* an extra Y atom in amorphous Ru50Zr50, relaxed from the largest voids, mean over sites: RPBE on r²SCAN geometries (remark: not checked against measurements; a learned potential made the glass) solution energy relative to bulk Y 0.68 eV, solution energy at the easiest hop's saddle against bulk Y 2.16 eV
* the reaction 2 Ni(PF3)4(g) + 3 Al(CH3)3(g) → Ni2Al3(s) + 8 PF3(g) + 9/2 C2H6(g): optB88-vdW//rev-vdW-DF2 (remark: this method missed its lab check, putting depositions too far uphill) reaction energy without zero-point or thermal corrections -1.70 eV, Gibbs free energy change at 200 °C for gaseous reactants and products each at 1 bar -6.26 eV, Gibbs free energy change at 300 °C for gaseous reactants and products each at 1 bar -7.18 eV, Gibbs free energy change at 400 °C for gaseous reactants and products each at 1 bar -8.05 eV
* CaO (Fm-3m), in shear on (001) along [110], other stresses relaxed: r²SCAN length of the most stretched Ca–O bond at 0% shear strain 2.396 Å, length of the most stretched Ca–O bond at 1.4% shear strain 2.396 Å, length of the most stretched Ca–O bond at 3.5% shear strain 2.398 Å, length of the most stretched Ca–O bond at 7% shear strain 2.405 Å, length of the most stretched Ca–O bond at 10.5% shear strain 2.416 Å, length of the most stretched Ca–O bond at 14% shear strain 2.432 Å
* Si<sub>3</sub>H<sub>8</sub>* → SiH<sub>3</sub>SiH<sub>2</sub>* + SiH<sub>3</sub>* on CO-precovered (8.6 nm⁻²) Ni/Si-terminated NiSi(111), 1.16 nm² cell: optB88-vdW//rev-vdW-DF2 (remark: the same calculation in rev-vdW-DF2 missed its lab check on clean surfaces' barriers; the surface itself rearranges; the barrier may be too high, as the path starts above the reactants' lowest state; the layer rearranges into a higher form than its reference, and a lower one may exist) activation energy from the adsorbed reactant 3.45 eV
* O vacancy near the interface of SiO<sub>2</sub>-on-Si(001) (structure model 3), 5.6 Å into the amorphous SiO2 from interface 1: HISS (remark: one site in one model; one charge is only metastable; includes a wider rearrangement of the stack; the same calculation in HSE06 missed its lab check) E<sub>t</sub> − E<sub>v</sub> (+1/0), Si -1.32 eV
* one adsorbed Ta atom on the bare (110) surface of NiAl: transition-state theory on RPBE with r²SCAN+rVV10's prefactor (remark: the same calculation in r2SCAN+rVV10 missed its lab check on barriers) per-path rate constant for hopping in the direction with the second-lowest barrier at 25 °C 0.0010 s⁻¹, per-path rate constant for hopping in the direction with the second-lowest barrier at 100 °C 1.4 s⁻¹, per-path rate constant for hopping in the direction with the second-lowest barrier at 250 °C 5400 s⁻¹, per-path rate constant for hopping in the direction with the second-lowest barrier at 400 °C 530000 s⁻¹
* reaction Rh(cyclo[CH2CH2CHCHCH2CHCHCH])(Cp)* → Rh(Cp)* + cyclo[CH2CH2CHCHCH2CHCHCH]* on Rh(211): harmonic transition-state theory on r²SCAN+rVV10//rev-vdW-DF2 (remark: the same calculation in rev-vdW-DF2 missed its lab check on barriers; an adsorbate's ring lies on the surface, and has nearly left its metal; the slab's lower magnetic state isn't used) log10 k<sub>f</sub>(200 °C) in s⁻¹ 11.2, log10 k<sub>f</sub>(300 °C) in s⁻¹ 11.6, log10 k<sub>f</sub>(400 °C) in s⁻¹ 11.9, log10 of the site-normalized backward rate constant in s⁻¹ at unit coverages, 300 °C 4.5
* zinc-blende SiGe (F-43m), P on Ge's site next to Sb on Si's site, an ordered alloy, charge +1, spin 1/2, about C3v symmetry, nucleus: Ge with 3 Si at 2.38 to 2.39 Å and 1 Sb at 2.61 Å, 4.43 Å from the atom with the most spin, mean of 3 alike: HSE06 atomic spin population (Voronoi partitioning) 0.043 electrons, site-projected net spin of s character (PAW sphere) 0.001 electrons, p-orbital spin population in the atom's PAW sphere 0.015 electrons, d-projected spin magnetization within the atom's PAW sphere 0.002 electrons
* tungsten monocarbide (P-6m2), Sn dissolved, rich limits set by the pure elements or spontaneous vacancies, ignoring other compounds: RPBE on r²SCAN geometries (remark: the same calculation in r2SCAN missed its lab check; this route is in doubt) equilibrium activation energy Q for diffusion via C vacancies in the W-rich limit, measured from its lowest-energy site 8.68 eV, activation energy for C-vacancy-mediated diffusion at equilibrium under C-rich conditions, referenced to the most stable site 9.90 eV
* HF-mediated Si–O bond scission in the SiO<sub>2</sub> model cluster Si(OH)<sub>3</sub>-OSi(OH)<sub>3</sub> in water, 6 further explicit waters, etchant at 1 mol/L, associative path: LC-ωPBE-D3(BJ)/SMD//B3LYP-D4 (remark: this method missed its lab check) overall free-energy barrier ΔG‡ (25 °C, largest climb from the reactants or any earlier minimum) 50.9 kJ mol⁻¹, log10 of the reaction rate per bond in 1/s from the Eyring equation at 25 °C with 1 M etchant 3.9
* amorphous ternary oxide containing indium and gallium in a mole ratio of 3 to 1, O atom (bonded to 2 In and 1 Ga at 1.83 to 2.17 Å), defect-free, quenched sample 6: r²SCAN (remark: such values missed their lab check; a learned potential made the glass) C_Q(¹⁷O) 4.98 MHz, η<sub>Q</sub> 0.54
* CHCHCHCC on η2-CuAl(001) with mixed Al/Cu termination (cell axes ordered b < c < a): rev-vdW-DF2 (remark: the surface itself rearranges) smallest bond length between C of the adsorbate and Al of the surface 1.93 Å, smallest bond length between C of the adsorbate and Cu of the surface 1.94 Å, d<sub>max</sub>(C-C) within the adsorbate 1.48 Å, d(C–H) in the adsorbate 1.10 Å
* 4H-SiC (P63mc), vanadium (V, which isn't a vacancy) on Si's site next to interstitial H, 4H polytype, charge -1, nearly C3v symmetry: HSE06 at r²SCAN's lattice d(H–V) at the defect 1.659 Å
* Sn-doped polar orthorhombic HfO<sub>2</sub> (Pca2₁) with Sn on 6.25% of cation sites, clamped to the polar phase's (111) plane at -2% biaxial strain, in its own lowest orientation, one quasi-random Hf30Sn2O64 cell: LDA (remark: not checked against measurements) energy referenced to the polar Pca21 film -0.5 meV per formula unit
* beta-gallium sesquioxide (C2/m), Mo substituting for Ga (Mo<sub>Ga</sub>), on the Ga site with 6 O neighbours at a mean 2.00 Å, net spin 2 μB at charge +1 and 3 μB at charge 0: r²SCAN (remark: such values missed their lab check) energy released on relaxing charge state +1 from the equilibrium geometry of charge state 0 to its own 0.91 eV, Huang-Rhys parameter for charge state +1, from the relaxed geometry of charge state 0 16, effective mode energy in charge state +1, one-dimensional +1/0 configuration coordinate 51 meV, energy released on relaxing charge state 0 from the equilibrium geometry of charge state +1 to its own 0.89 eV, Huang-Rhys parameter for charge state 0, from the relaxed geometry of charge state +1 16, effective mode energy in charge state 0, one-dimensional +1/0 configuration coordinate 49 meV
* cubic yttrium sesquioxide, Si-N pair (Si<sub>Y</sub>–N<sub>O</sub>), charge +3, spin 1/2, on the Y site with 6 O at a mean 2.28 Å, about C1 symmetry, nucleus: O with 3 Y at 2.17 to 2.19 Å, 2.99 Å from the atom with the most spin: HSE06 smallest-magnitude principal value of the ¹⁷O hyperfine tensor -2.29 MHz, ¹⁷O A-tensor eigenvalue of intermediate magnitude -2.36 MHz, principal component of A(¹⁷O) with the largest absolute value -14.7 MHz, A<sub>iso</sub>^core(¹⁷O) 3.28 MHz
* (110) surface of α-PbO2-type (Pbcn) TiO2, with water at a chemical potential of -1.5 eV from a free molecule's energy at 0 K, lowest termination found: r²SCAN+rVV10 (remark: not checked against measurements) adsorbed water coverage 5.7 H2O per nm²
* N<sub>2</sub>/D0_23-ZrAl<sub>3</sub>(110) (Al-terminated): RPBE//rev-vdW-DF2 (remark: the same calculation in rev-vdW-DF2 missed its lab check) ΔE<sub>ads</sub> (negative for stable adsorption) 0.07 eV, formation energy ΔE<sub>f</sub> with respect to gaseous NH<sub>3</sub> and H<sub>2</sub> 1.68 eV
* TaF<sub>5</sub> on clean monoclinic ZrO<sub>2</sub>(-111), coverage 0.75 per nm², intact: rev-vdW-DF2//r²SCAN+rVV10 (remark: not checked against measurements; counts from the monomer, though the vapour can be largely dimers) binding energy to the surface (negative if bound) -2.95 eV
* C on O's site near the interface of amorphous Al2O3 on bixbyite In2O3(001), 0.4 Å into the amorphous Al2O3 from interface 1: r²SCAN (remark: one site in one model; the defect moves or rebonds away from this site; includes a wider rearrangement of the stack; the same calculation in HSE06 missed its lab check) ε(+6/+4) relative to the valence band maximum of bixbyite In<sub>2</sub>O<sub>3</sub> 0.79 eV
* bare Cu2O(111), Cl atom (in C3H7Cl2Si; bonded to Si, and to Cu of the surface) of reacted Si(nPr)Cl3 (split into C3H7Cl2Si (on Cu and O) and Cl (on Cu)), coverage 0.81 per nm²: PBEsol ΔSCF on r²SCAN+rVV10 geometries (remark: its lab check passed, but had no case like this; another termination may be more stable; the surface is metastable, as it has a lower form; includes a rearrangement of the slab; other products may be lower) Cl 2p3/2 binding energy (referenced to the vacuum level of the adsorbate-free surface, calibrated to one measured line) 205.55 eV
* glassy Al<sub>3</sub>O<sub>3</sub>N, reaction Al-O + HBr → Al-Br + H-O of one molecule with one Al-O bond, at one 1.76 Å bond picked as typical, with the attacked Al bonded to 2 O and 2 N, and the leaving O to 3 Al at angles of 93° and 137° to the bond, with the molecule beside it, before it reacts: r²SCAN+rVV10 (remark: a learned potential made the glass; other bonds change too) net Bader charge of the aluminum atom under attack 2.44 e, partial charge (Bader) on the leaving O -1.67 e, atoms-in-molecules (AIM) net charge of the molecule's bromine -0.20 e, partial charge (Bader) on the transferred H 0.10 e
* the first transition state in the aqueous oxidation of the Si-Si bond of SiF3-SiF3 (a cluster model of silicon) by HO2⁻, 3 further explicit waters, etchant at 1 mol/L, multistep oxidation; at this point: Si-O forms: ωB97M-V/SMD//B3LYP-D4 Wiberg index of the scissile Si–Si bond to the leaving group 0.83, IAO charge on the central Si atom 1.62 e, IAO-derived partial atomic charge on the Si being displaced 1.65 e, Wiberg bond order of the Si–O bond being formed 0.04
* the product complex of the gas-phase ligand exchange In(C2H5)(CH3)2 + Zn(C2H5)2 → In(C2H5)2(CH3) + Zn(C2H5)(CH3), singlet: ωB97X-D3(BJ) S<sub>rel</sub> (298 K, 1 bar, separated reactants as zero) -192.1 J/(mol K), overall charge on the first reactant's atoms by Hirshfeld (stockholder) partitioning -0.07 e
* glassy Zn<sub>2</sub>SiO<sub>4</sub>, reaction Zn-O + HF → Zn-F + H-O of one molecule with one Zn-O bond, at one 2.05 Å bond picked as typical, with the attacked Zn bonded to 4 O, and the leaving O to 1 Si and 2 Zn at angles of 104° and 116° to the bond: r²SCAN+rVV10 (remark: a learned potential made the glass) change in zero-point energy on forming the prereaction complex from the gas-phase molecule and the empty glass 0.08 eV
* hafnon (hafnium(IV) silicate), Y-Y pair (Y<sub>Hf</sub>–Y<sub>Hf</sub>), charge 0, spin 1, about C2h symmetry: r²SCAN on HSE06 geometries total spin population on the Hf atoms -0.02 electrons, total spin population on the O atoms 2.08 electrons, total spin population on the Si atoms -0.04 electrons, total spin population on the Y atoms -0.02 electrons
* reactant complex of the gas-phase reaction Hf(CH3)2Cp2 + Si(OH)(OSiH3)3 → Hf(CH3)2Cp(OH) + Si(OSiH3)3(cyclo[CHCHCHCHCH]), singlet; second reactant: a molecular model of a lone silanol; surface modeled: silica: ωB97X-D3(BJ) Hf–C distance (bond broken in the reaction) 2.49 Å, Mayer bond index of the Hf-C bond that the reaction cleaves 1.74, Si–O distance (bond broken in the reaction) 1.62 Å, Mayer bond index of the Si-O bond that the reaction cleaves 1.34, Hf–O distance (bond formed in the reaction) 4.06 Å, Mayer bond order of the new Hf–O bond made by the reaction 0.00
* adsorbate-free Mo(110), band of the umbrella of CH3 bonded to C (mixed with the C-C stretch of CH2 bonded to C and Ru; scissor of CH2 bonded to C and Ru; the lower in wavenumber of 2 such; one mode per cell) at the reacting site after the step Ru(dmbd)(CO)3 → Ru(dmbd)(CO)2* + CO* (dmbd = 2,3-dimethylbutadiene), 1.1 nm² cell: rev-vdW-DF2 (remark: such values missed their lab check in r2SCAN+rVV10; the product may have lower forms) ν̃_harm 1321 1/cm
* reactant complex (RC) of the oxidative addition Ni(CO)<sub>3</sub>(g) + N<sub>2</sub>H<sub>4</sub>(g) → Ni(NH<sub>2</sub>)<sub>2</sub>(CO)<sub>3</sub>(g), singlet: PW6B95-D3(BJ)//ωB97X-D3(BJ) (remark: not checked against measurements) enthalpy relative to the separated reactants at 298 K -51.2 kJ mol⁻¹
* rock salt AlN with Sr on 8.33% of the cation sites and Ge on 8.33% of the cation sites, stress-free, one quasi-random Al40Sr4Ge4N48 cell: r²SCAN+rVV10 effective coordination number (ECN) of Al 5.5, average length of bonds to Al 2.038 Å, effective coordination number (ECN) of Ge 5.3, average length of bonds to Ge 2.010 Å, effective coordination number (ECN) of Sr 6.0, average length of bonds to Sr 2.336 Å
* zinc-blende AlP (F-43m), Bi on Al's site: r²SCAN N<sub>unpaired</sub> (q = +2) 0.0, N<sub>unpaired</sub> (q = +1) 1, N<sub>unpaired</sub> (q = 0) 0.0, on-site magnetic moment of Bi in the +1 charge state, integrated over the PAW sphere 0.01 Bohr magnetons
* o-phase Hf<sub>0.5</sub>Zr<sub>0.5</sub>O<sub>2</sub> with W(001) top and bottom electrodes, W atom (bonded to 1 O at 2.09 Å, 6 W at 2.50 to 3.14 Å and 1 La at 3.41 Å; bonded to the added La; in the electrode's outer plane that the polarization points towards) at La on Hf's site (2.4 Å into the orthorhombic Hf0.5Zr0.5O2 from the electrode's outer plane that the polarization points towards) in a stack: r²SCAN (remark: one small model of the interface) ground-state atoms-in-molecules (AIM) charge on W 0.10 e